CaPdCuZn (R3m) was studied in HSEsol, where its DOS within ~0.4 eV of EF equals 0.337 states/eV per atom.
Within r²SCAN, a V_{Mo}^{×} center in ordered W2.5Mo0.5Al (P-4m2) (calculated in a cell of 32 atoms) is found to have a DOS within ~0.4 eV of EF of 0.445 states/eV per atom.